Computed values

| formula | case | theory | remark | mean effective coordination number of Sr | mean bond length of Sr [Å] | mean Bader charge of Sr [e] | shortest distance from Sr to O vacancy [Å] | mean change in the bond vectors far from the dopants [Å] |
|---|---|---|---|---|---|---|---|---|
| substrate-free ZrO$_{2}$ film with a thickness of 6 cation layers, cut parallel to the (001) plane of the polar Pca21 crystal | polar axis along c, 1×2 supercell (53 Å²) with 2 OH⁻ adsorbed on the positive surface and 2 H⁺ on the negative surface, 1 Sr substituting for Zr and 1 oxygen vacancy, dopants in the outermost cation layer of the negative polar surface | r²SCAN+rVV10 | not checked against measurements | 5.3 | 2.548 | 1.65 | 1.51 | 0.01 |